DFT results

Calculations on Sr2AuZn3 [Fmmm] with DFT (r2SCAN) yield a shear modulus of elasticity of 16.0 GPa, an E of 42.9 GPa, a Poisson's ratio ν of 0.34, a density ρ of 6.28 g cm⁻³, a K of 41.6 GPa and a universal anisotropic index of 0.28.
With DFT (r2SCAN), we obtain for Ti3Pt4Al [Pmma] an occupation n_3d per Ti atom of 2.8, an occupied Ti 3d band center relative to the Fermi level of -2.43 eV, an occupation n_5d per Pt atom of 8.9, an occupied Pt 5d band center relative to the Fermi level of -4.35 eV, an occupation n_3p per Al atom of 2.5 and an occupied Al 3p band center relative to the Fermi level of -4.30 eV.
Calculations on ZnSnAs2 [P-4m2] with hybrid DFT (HSE06) yield a calculated energy band gap of 0.53 eV. Experiment gives ZnSnAs2 (I-42d) a band gap of 0.67 eV.
Calculations on HgZn2S3 [Fdd2] with DFT (r2SCAN) yield a shear modulus of elasticity of 27.1 GPa, an E of 72.0 GPa, a Poisson's ratio ν of 0.33, a density ρ of 5.51 g cm⁻³, a K of 71.0 GPa and a universal anisotropic index of 0.98.